{"formula": "LaNbP2O12S", "sg": "Cc", "xc": "r2SCAN meta-GGA", "electron mass (along c) [m_e]": 3.1, "electron mass (along b) [m_e]": 7.8}
{"formula": "ZnPd2Y7", "sg": "P4/mbm", "xc": "r2SCAN meta-GGA", "mean Bader charge (Y) [e]": 0.99, "mean Bader charge (Pd) [e]": -2.38, "mean Bader charge (Zn) [e]": -2.16}
{"formula": "CoTi6Ge2", "sg": "P-62m", "xc": "r2SCAN meta-GGA", "shear modulus [GPa]": 73.9, "Young's modulus [GPa]": 188, "Poisson ratio": 0.27, "density [g/cm³]": 5.80, "hydrostatic bulk modulus [GPa]": 137, "universal anisotropy index": 0.73}
{"formula": "La3Pt2Ge4", "sg": "C2/m", "xc": "r2SCAN meta-GGA", "interband ε2 (0.5 eV)": 58, "interband ε2 (0.75 eV)": 43, "interband ε2 (1 eV)": 32, "interband ε2 (1.25 eV)": 25, "interband ε2 (1.5 eV)": 21, "interband ε2 (2 eV)": 17}
{"formula": "Pd4Mn", "sg": "I4/m", "xc": "r2SCAN meta-GGA", "mean Bader basin volume (Mn) [Å³]": 10.9, "mean Bader basin volume (Pd) [Å³]": 15.9}
{"formula": "Ag3InI6O18", "sg": "P-1", "xc": "r2SCAN meta-GGA", "mean Bader basin volume (Ag) [Å³]": 21.0, "mean Bader basin volume (In) [Å³]": 11.5, "mean Bader basin volume (I) [Å³]": 15.9, "mean Bader basin volume (O) [Å³]": 14.9}
{"formula": "YTbCs2S4", "sg": "P-3m1", "xc": "r2SCAN+rVV10 shifted to the HSE06 gap", "refractive index at 589 nm (across c)": 2.29, "refractive index at 589 nm (along c)": 2.23}
{"formula": "Hf5Ni2Ir", "sg": "I4/mcm", "xc": "r2SCAN meta-GGA", "states at the Fermi level [per eV per atom]": 0.94}
{"formula": "PuBa2RbO6", "sg": "P2_1/c", "xc": "r2SCAN+U", "nearest neighbours (Pu–O) [Å]": 1.99, "nearest neighbours (Ba–O) [Å]": 2.64, "nearest neighbours (Rb–O) [Å]": 2.71}
{"formula": "NiTi3O", "sg": "Cmcm", "xc": "r2SCAN meta-GGA", "bulk modulus [GPa]": 188}
{"formula": "Ta2TeSe2", "sg": "P2_1/m", "xc": "r2SCAN meta-GGA", "wavelength (dip in reflectance) [nm]": 740, "reflectance (dip in reflectance) [%]": 33}
{"formula": "titanium trichloride", "sg": "P3_1", "xc": "r2SCAN+U+rVV10", "elastic constant (C15) [GPa]": -0.8}
{"formula": "PaBaKO4", "sg": "I4mm", "xc": "r2SCAN meta-GGA", "volume [Å³/atom]": 19}
{"formula": "LiKICl", "sg": "P3m1", "xc": "r2SCAN+rVV10 shifted to the HSE06 gap", "onset of direct absorption at 1 per μm [eV]": 5.59, "calculated onset above band gap [eV]": 0.02, "onset of direct absorption at 10 per μm [eV]": 6.19, "direct absorption at 589 nm [per μm]": 0.00, "efficiency of an ideal solar cell 0.5 μm thick by direct absorption [%]": 0.0}
{"formula": "YNiF5", "sg": "C2/c", "xc": "HSE06 hybrid DFT", "calculated band gap [eV]": 6.4}
{"formula": "Ta2CrFe", "sg": "Cmcm", "xc": "r2SCAN meta-GGA", "plasma frequency [eV]": 2.63, "rms Fermi velocity [×10⁵ m/s]": 2.13, "resistivity times mean free path [×10⁻¹⁶ Ω m²]": 16.7, "lowest plasma frequency [eV]": 2.39, "highest plasma frequency [eV]": 2.78, "resistivity times mean free path along best axis [×10⁻¹⁶ Ω m²]": 14.8}
{"formula": "Pd2ScLa2", "sg": "P4/mbm", "xc": "r2SCAN meta-GGA", "energy of formation [eV/atom]": -0.7}
{"formula": "Ni4Nb", "sg": "Imma", "xc": "r2SCAN meta-GGA", "unscreened plasma energy of free electrons [eV]": 2.35, "least unscreened plasma energy over polarisations [eV]": 1.54, "lowest plasmon [eV]": 15.10, "sunlight absorbed by an opaque piece [%]": 35, "daylight through a 10 nm film [%]": 9, "width of hyperbolic range [eV]": 0.00}
{"formula": "MnPbCaSe3", "sg": "Cmcm", "xc": "r2SCAN+rVV10", "net moment [μB/atom]": 0.0}
{"formula": "Ag2CuPt", "sg": "P4mm", "xc": "r2SCAN meta-GGA", "shear modulus [GPa]": 44.3, "Young's modulus [GPa]": 121, "Poisson ratio": 0.36, "density [g/cm³]": 12.9, "hydrostatic bulk modulus [GPa]": 144, "universal anisotropy index": 1.5}
{"formula": "Bi2MnY6", "sg": "P-62m", "xc": "r2SCAN+rVV10", "resistivity times mean free path along worst axis [×10⁻¹⁶ Ω m²]": 106, "spin polarisation of current [%]": 35}
{"formula": "Ta3Sc2MgN6", "sg": "C2/m", "xc": "r2SCAN meta-GGA", "nearest neighbours (Ta–N) [Å]": 2.14, "nearest neighbours (Mg–N) [Å]": 2.15, "nearest neighbours (Sc–N) [Å]": 2.19}
{"formula": "Ce3FeInS7", "sg": "P63", "xc": "r2SCAN meta-GGA", "other spins edge below the valence band top [eV]": 0.05, "other spins edge above the conduction band bottom [eV]": 0.01}
{"formula": "AlTiRh2", "sg": "I4/mmm", "xc": "r2SCAN meta-GGA", "volume [Å³/atom]": 14}
{"formula": "NaTl2RuF6", "sg": "Fm-3m", "xc": "r2SCAN meta-GGA", "sizes of spin moments (with spin-orbit coupling, Ru) [μB]": 0.63}
{"formula": "Ac2O2Te", "sg": "I4/mmm", "xc": "r2SCAN meta-GGA", "mean Bader basin volume (Ac) [Å³]": 23.9, "mean Bader basin volume (O) [Å³]": 14.8, "mean Bader basin volume (Te) [Å³]": 46.2}
{"formula": "Ga2Ir2Co2FeTi", "sg": "P-4m2", "xc": "r2SCAN meta-GGA", "elastic constant (C11) [GPa]": 362, "elastic constant (C12) [GPa]": 101, "elastic constant (C13) [GPa]": 176, "elastic constant (C33) [GPa]": 284, "elastic constant (C44) [GPa]": 127, "elastic constant (C66) [GPa]": 50.0}
{"formula": "YHoNa2S4", "sg": "P2/m", "xc": "r2SCAN meta-GGA", "distance to the next valence band [eV]": 0.00}
{"formula": "C12H19NO7", "sg": "P21", "xc": "r2SCAN+rVV10", "mean Bader basin volume (C) [Å³]": 6.9, "mean Bader basin volume (H) [Å³]": 5.9, "mean Bader basin volume (O) [Å³]": 14.9, "mean Bader basin volume (N) [Å³]": 12.9}
{"formula": "Sr6N3Br2F", "sg": "P-3m1", "xc": "r2SCAN meta-GGA", "energy of formation [eV/atom]": -1.7}
{"formula": "Ir2TiMg2", "sg": "Cmmm", "xc": "r2SCAN meta-GGA", "nearest neighbours (Ti–Ir) [Å]": 2.63, "nearest neighbours (Mg–Ir) [Å]": 2.73}
{"formula": "In6YLa", "sg": "P4/mmm", "xc": "r2SCAN meta-GGA", "electrons per atom (filled shells, La 5d)": 2.5, "band centre from the Fermi level (filled shells, La 5d) [eV]": -2.15, "electrons per atom (filled shells, La 4f)": 0.1, "band centre from the Fermi level (filled shells, La 4f) [eV]": -1.11, "electrons per atom (filled shells, Y 4d)": 2.3, "band centre from the Fermi level (filled shells, Y 4d) [eV]": -2.07}